DFT results

According to r2SCAN meta-GGA, Sn3Pd4Sr4 [C2/c, no. 15] has a DOS at the Fermi level (SOC included) of 0.42 per eV per atom.

According to r2SCAN+rVV10, RbMnPu2Se4 [Cmcm] has a DOS at the Fermi level (SOC included) of 0.89 per eV per atom.

At the r2SCAN meta-GGA level, GaCuAu2 [Fm-3m, no. 225] shows a DOS at the Fermi level (SOC included) of 0.27 per eV per atom.

At the r2SCAN meta-GGA level, Ba2TaNb4O9 [P4/mmm] shows a DOS at the Fermi level (SOC included) of 0.14 per eV per atom.

According to r2SCAN+rVV10, PtLa2As [Cmcm, no. 63] has a DOS at the Fermi level (SOC included) of 0.58 per eV per atom.

At the r2SCAN meta-GGA level, PtRh7Cr4 [P-1, no. 2] shows a DOS at the Fermi level (SOC included) of 0.85 per eV per atom and a SOC-corrected cohesive energy of 4.78 eV per atom.

At the r2SCAN meta-GGA level, Ir3Ti2Hf [P4/mmm, no. 123] shows a DOS at the Fermi level (SOC included) of 0.69 per eV per atom and a SOC-corrected cohesive energy of 6.69 eV per atom.

According to r2SCAN meta-GGA, Au3Ag2Mg [Cmmm, no. 65] has a DOS at the Fermi level (SOC included) of 0.27 per eV per atom.

At the r2SCAN meta-GGA level, Ga4PtSr [Cmcm, no. 63] shows a DOS at the Fermi level (SOC included) of 0.28 per eV per atom.

According to r2SCAN meta-GGA, Ag6Au2Ga [C2/m] has a DOS at the Fermi level (SOC included) of 0.27 per eV per atom.

According to r2SCAN meta-GGA, In2ZnIr2 [C2/c, no. 15] has a DOS at the Fermi level (SOC included) of 0.40 per eV per atom.

According to r2SCAN meta-GGA, InAu6Ti2 [C2/m, no. 12] has a DOS at the Fermi level (SOC included) of 0.36 per eV per atom.

At the r2SCAN+rVV10 level, Ti4MgTe8 [R-3m, no. 166] shows a DOS at the Fermi level (SOC included) of 0.53 per eV per atom.

At the r2SCAN meta-GGA level, YHf2Co2 [I4/mmm] shows a DOS at the Fermi level (SOC included) of 0.60 per eV per atom and a SOC-corrected cohesive energy of 5.22 eV per atom.

According to r2SCAN meta-GGA, Ga6CuIr5 [P2/m, no. 10] has a DOS at the Fermi level (SOC included) of 0.26 per eV per atom.

According to r2SCAN meta-GGA, Pt2RuSc4 [R-3m, no. 166] has a DOS at the Fermi level (SOC included) of 0.53 per eV per atom and a SOC-corrected cohesive energy of 5.66 eV per atom.

At the r2SCAN meta-GGA level, Cu2Pt3Mg2 [Cmmm, no. 65] shows a DOS at the Fermi level (SOC included) of 0.31 per eV per atom and a SOC-corrected cohesive energy of 4.28 eV per atom.

According to r2SCAN meta-GGA, Sn6Fe6Zr [P6/mmm, no. 191] has a DOS at the Fermi level (SOC included) of 0.23 per eV per atom.

At the r2SCAN+U level, Sr2FeSnO6 [P4/mmm] shows a DOS at the Fermi level (SOC included) of 0.07 per eV per atom.

At the r2SCAN meta-GGA level, Au3BaSi2 [C2/m, no. 12] shows a DOS at the Fermi level (SOC included) of 0.24 per eV per atom.

At the r2SCAN meta-GGA level, ZnIr5Sc4 [P4/mmm, no. 123] shows a DOS at the Fermi level (SOC included) of 0.22 per eV per atom and a SOC-corrected cohesive energy of 5.88 eV per atom.

At the r2SCAN meta-GGA level, Sn3GaIr4Y2 [P-4m2, no. 115] shows a DOS at the Fermi level (SOC included) of 0.56 per eV per atom.

At the r2SCAN meta-GGA level, AuTi2 [I4/mmm, no. 139] shows a DOS at the Fermi level (SOC included) of 0.37 per eV per atom.

At the r2SCAN meta-GGA level, Pt5ZrMg2 [I4/mmm, no. 139] shows a DOS at the Fermi level (SOC included) of 0.35 per eV per atom and a SOC-corrected cohesive energy of 5.28 eV per atom.